Calculated properties

formula & case & method & remark & log10 θ_mol,eq (fractional, non-reactive) at 250 °C \\
\hline
amorphous HfO2 surface with 6.7 F atoms per nm² & tricarbonyl(trimethylenemethane)ruthenium adsorbed, 1.19 nm² supercell, gas pressure 10 Pa & transition-state theory on ωB97M-V//r2SCAN+rVV10 & not checked against measurements; one patch of a glass that a learned potential made; the slab has a lower form & -4.1 \\